Calculated properties

formula	space group	functional	bulk modulus K [GPa]
Zr2AgZn6	P6/mmm	SevenNet-0 (machine-learned potential)	91
Ta6SnPb	F4132	SevenNet-0 (machine-learned potential)	184